## intermetallic NbMo2Pt4Al4 [Cm, no. 8]
r²SCAN+rVV10 results
remark: doubtful: the average over energy may be far from the value at the Fermi level itself, and can even change the other way
N(E) within ~0.4 eV of EF: 0.509 states/eV per atom